Calculated properties

| compound | symmetry | case | method | remark | result |
|---|---|---|---|---|---|
| tetragonal BaTiO3 | P4mm | Al on Ti's site | r²SCAN | the perfect host is probably unstable at 0 K | r_min(Al–O), charge state q = +1 1.80 Å; off-center distance of the Al dopant, charge state +1 0.46 Å; r_min(Al–O), charge state q = 0 1.92 Å; off-center distance of the Al dopant, charge state 0 0.19 Å |
| β-trisilicon tetranitride | - | native N interstitial, net spin 1 μB at charge 0 and 0 μB at charge -1, in a metastable form at charge 0 | r²SCAN | from an extrapolated curve; such barriers missed their lab check, and real ones can be far lower | Marcus activation energy for electron capture by the defect in charge state 0 0.98 eV; classical hole capture barrier at charge -1 from the configuration coordinate diagram 0.00 eV; Marcus barrier for hole capture in charge state -1 0.01 eV |